GeSb2Te4, sheet, -0.5% uniaxial strain in its plane, at right angles to a shortest lattice vector by HSE06@PBE (remark: doubtful) => electron affinity 4.00 eV
Pt2Pd2GeSi3 (Pm) by GGA-PBEsol => density of states within about 0.2 eV of the Fermi level 0.249 states/eV per atom
2H-WSe2 (P63/mmc), +1.6% uniaxial strain along [1-100], other dimensions held by GW (G0W0@PBE) => calculated band gap 1.21 eV; vs measured: WSe2 (P63/mmc): band gap 1.2 eV (n-type)
SrTaNO2 (Pmc21) by GGA-PBEsol => shear modulus (Hill average) 93.96 GPa, Young's modulus (Hill average) 238.0 GPa, energy relative to the C2/m structure -16.57 meV/atom, Poisson's ratio (Hill average) 0.266, longitudinal speed of sound in a polycrystal 6.077 km/s
InZnSiN3 (Cc) by GGA-PBE => calculated band gap 1.60 eV
GaAlAs2 (gallium aluminum arsenide) (P3m1) by GGA-PBEsol => calculated band gap 0.70 eV
LiRhIn2 intermetallic (Fm-3m) by GGA-PBE => bulk modulus 90 GPa
LaSb2 (lanthanum antimonide) (Cmce), +2.4% (001) biaxial strain, out-of-plane dimension fixed by GGA-PBEsol => mean distance to the nearest neighbour 3.099 Å, shortest distance from Sb to its first shell of neighbours 2.879 Å, longest distance from Sb to its first shell of neighbours 3.495 Å
FePtPdNi intermetallic (R3m) by PET-OMat-S (machine-learned potential) => bulk modulus 184 GPa
MoSi2-type Au2Al (I4/mmm) by r²SCAN => lattice constant a 3.334 Å, density 14.24 g/cm³, mean distance to the nearest neighbour 2.730 Å
WMo3Te8 (tungsten molybdenum telluride) (Imm2) by GGA-PBEsol (remark: doubtful: it includes the strain energy of another functional's geometry) => formation energy -0.20 eV per atom
Zr4CSb4 (I4/mmm) by PET-OMAD-S (machine-learned potential) => elastic constant C11 88.03 GPa, elastic constant C12 43.94 GPa, elastic constant C13 58.61 GPa, elastic constant C33 125.0 GPa, elastic constant C44 -3.02 GPa
Pd by GGA-PBEsol => density 12.12 g/cm³, mean distance to the nearest neighbour 2.743 Å, lattice constant a 3.879 Å, mean distance from the Pd site to its 12 nearest neighbours 2.743 Å; vs measured: density 12 g/cm³ (cubic, 293 K), a = 3.88 Å
SrPbHfZrO6 (R3m) by r²SCAN => calculated smallest direct gap 4.323 eV
TiMo2Al intermetallic (Fm-3m) by GGA-PBE => volume 15.6 Å³ per atom
In2Ga2SbP3 (Cmm2) by PBE+D3 (remark: doubtful: the gap is so narrow that the bands may be crossed or inverted) => calculated smallest direct gap 0.055 eV
AgTlSe (silver thallium selenide) (Pnma) by HSE => calculated band gap 1.17 eV
GeSiN2O (P2_1) by r²SCAN0 => calculated band gap 6.27 eV
PbCaHfZrO6 (F-43m) by HSE06@PBE => calculated smallest direct gap 4.691 eV
Li2Ga2Se3S (Cm), +2% (001) biaxial strain, out-of-plane dimension fixed by GGA-PBEsol => energy relative to the unstrained cell 4.018 meV/atom, mean in-plane stress, positive in tension 1.467 GPa
zeta-Mn2N, +2.4% [001] uniaxial strain by PET-OMat-S (machine-learned potential) => volume 9.9 Å³ per atom
SnGeO2, sheet by PBE0@PBE => calculated band gap 3.55 eV
ceria (CeO2) (Fm-3m) by GGA-PBEsol => static dielectric constant 28.2; vs measured: static permittivity 21
Mg3Zn5O8 (magnesium zinc oxide) (Pm) by PBEsol+D3 => volume 11.8 Å³ per atom
SnSi3 (R3m), +1.5% uniaxial strain along [0001] by RPBE => lowest optical phonon at the zone centre (negative if imaginary) 87.43 cm⁻¹
K2TaNbS6 (potassium tantalum niobium sulfide) (Pmm2) by SevenNet-0 (machine-learned potential) (remark: doubtful: it relaxed to a cell whose proportions differ from the given one's by over 8%) => volume 26.9 Å³ per atom
Ti2SSe3, sheet, -1.5% in-plane uniaxial strain perpendicular to the shortest lattice vector by GGA-PBEsol => work function 5.34 eV
Ba3HfTi2O9 (Cm) by MACE-MPA-0 (machine-learned potential) => formation energy -3.32 eV per atom
InAlO3 (R32), +1% biaxial strain in the (0001) plane by r²SCAN => calculated band gap 3.07 eV
Au by r²SCAN => elastic constant C44 26.12 GPa; vs measured: C44 42.3 GPa (single crystal, 298 K)
Pd4Au3Ag intermetallic (C2/m) by MACE-MPA-0 (machine-learned potential) (remark: without LO-TO splitting) => highest zone-center phonon 173 cm⁻¹
CoPtCu2 intermetallic (P2/m) by GGA-PBE => density of states within about 0.2 eV of the Fermi level 0.959 states/eV per atom, mean Fermi velocity 2.837 10⁵ m/s, spin polarisation near the Fermi level -56.60 %, largest spin moment on one atom 1.706 μB, Drude plasma energy (mean over directions) 5.534 eV, resistivity times mean free path, ρλ (mean over directions) 8.467 10⁻¹⁶ Ω m²